Compound, Case, Method, Remark, Binding energy before reaction (negative if bound) [eV], Reaction energy relative to the separated reactants [eV]
clean Si(001)-2×1, "reaction SiH3CH3(g) → SiH2CH3* + H* (dissociative adsorption) at the two atoms of one dimer (bare Si and bare Si), 2.36 nm² cell", r2SCAN+rVV10, not checked against measurements, -0.61, -2.34